Calculated properties

Task: estimate the r2SCANh result for Ag₇Cu₈InAl₁₆S₃₂ [Cm, monoclinic].
Answer: computed energy gap including spin-orbit interaction 1.69 eV, mass density 3.70 g/cm3 and formation energy ΔEcp relative to the most competing phases 71 meV atom⁻¹

Q: What does r2SCAN+U+rVV10 give for Ni₂GeTc₂TeO₁₄ [P3̄1c, trigonal]?
A: The computed energy gap including spin-orbit interaction is 3.34 eV.

Q: What does HSE06 give for PbLu₅Y₆O₁₈ [Pm, monoclinic]?
A: The computed energy gap including spin-orbit interaction is 1.74 eV.

Q: What does HSE06 give for Ca₁₆Hf₁₅TeO₄₈ [P1, triclinic]?
A: The computed energy gap including spin-orbit interaction is 4.11 eV.

Q: What does HSE06 give for Cu₇HgTeI₇ [R3m, rhombohedral]?
A: The computed energy gap including spin-orbit interaction is 0.98 eV.

Q: What does HSE06+D3 give for W4(N2H)(N3)23 [P1]?
A: The computed energy gap including spin-orbit interaction is 1.71 eV and the formation energy ΔEcp relative to the most competing phases is 772 meV atom⁻¹.

Task: estimate the HSE06 result for Tb₇BiO₁₂ [Pa3̄, cubic] (remark: 4f levels left out).
Answer: computed energy gap including spin-orbit interaction 3.72 eV

Task: estimate the r2SCANh result for Ag15Al8B8Se32Br [P2].
Answer: computed energy gap including spin-orbit interaction 1.67 eV, mass density 5.35 g/cm3 and formation energy ΔEcp relative to the most competing phases 68 meV atom⁻¹

Q: What does HSE06 give for Sr₈PbZn₁₅O₂₄ [Pmm2, orthorhombic]?
A: The computed energy gap including spin-orbit interaction is 2.21 eV, the mass density is 6.16 g/cm3 and the formation energy ΔEcp relative to the most competing phases is 93 meV atom⁻¹.

Task: estimate the HSE06 result for ZrC₅₃ [F4̄3m, cubic].
Answer: computed energy gap including spin-orbit interaction 3.32 eV, mass density 3.80 g/cm3 and formation energy ΔEcp relative to the most competing phases 362 meV atom⁻¹

Q: What does r2SCAN+U give for Mg35Mn4GeO40 [C2/m]?
A: The computed energy gap including spin-orbit interaction is 3.38 eV.

Task: estimate the HSE06+D3 result for Sn3WTeSe4 [Pc].
Answer: computed energy gap including spin-orbit interaction 1.12 eV, mass density 7.45 g/cm3 and formation energy ΔEcp relative to the most competing phases 48 meV atom⁻¹

Task: estimate the HSE06 result for BaSr₇In₄O₁₂Cl₄ [Cm, monoclinic].
Answer: computed energy gap including spin-orbit interaction 3.66 eV

Q: What does HSE06 give for Li₃AgZn₂Ge₂O₈ [P4̄, tetragonal]?
A: The computed energy gap including spin-orbit interaction is 2.86 eV.

Task: estimate the HSE06 result for Mg₇PtMo₁₆O₅₆ [P1, triclinic].
Answer: computed energy gap including spin-orbit interaction 2.95 eV, mass density 3.56 g/cm3 and formation energy ΔEcp relative to the most competing phases 19 meV atom⁻¹

Q: What does HSE06 give for Li₇Sr₈Mg₃Ga₈Al₁₄N₃₁ [P1, triclinic]?
A: The computed energy gap including spin-orbit interaction is 3.48 eV.

Q: What does HSE06 give for BaCaHfO₄ [Cmcm, orthorhombic]?
A: The computed energy gap including spin-orbit interaction is 5.21 eV, the mass density is 6.66 g/cm3 and the formation energy ΔEcp relative to the most competing phases is 66 meV atom⁻¹.

Task: estimate the HSE06 result for PtHf₃Ti₁₂O₃₂ [C2, monoclinic].
Answer: computed energy gap including spin-orbit interaction 3.45 eV, mass density 5.96 g/cm3 and formation energy ΔEcp relative to the most competing phases 42 meV atom⁻¹

Task: estimate the HSEsol result for SrLa11Mo11TcN36 [P1].
Answer: computed energy gap including spin-orbit interaction 2.71 eV, mass density 5.72 g/cm3 and formation energy ΔEcp relative to the most competing phases 66 meV atom⁻¹

Q: What does HSE06 give for K₈Sr₈PbSn₇HCl₃₈F [P1, triclinic]?
A: The computed energy gap including spin-orbit interaction is 3.52 eV.

Q: What does HSE06 give for Sr₃Hg₉TeS₁₁ [P1, triclinic]?
A: The computed energy gap including spin-orbit interaction is 2.04 eV.

Q: What does HSE06 give for Mg9Hg8Br18 [P-3m1]?
A: The computed energy gap including spin-orbit interaction is 2.83 eV.

Q: What does HSE06 give for La3ThW6O24 [P1]?
A: The computed energy gap including spin-orbit interaction is 2.18 eV and the formation energy ΔEcp relative to the most competing phases is 30 meV atom⁻¹.

Q: What does HSE06 give for Lu₁₆Ti₁₅SbO₅₆ [R3̄m, rhombohedral]?
A: The computed energy gap including spin-orbit interaction is 1.63 eV.